First-principles data

At the r²SCAN+U shifted to the HSE06 gap level, Ni3VSb2(PO4)6 [R3] shows a refractive index perpendicular to the c axis at 589 nm of 2.15 and an index of refraction along c at a wavelength of 589 nm of 2.40.

According to r2SCAN, CuCd2F8 [C2/m, #12] has a Cu–F nearest-neighbor distance of 1.75 angstrom and a Cd–F nearest-neighbor distance of 2.21 angstrom.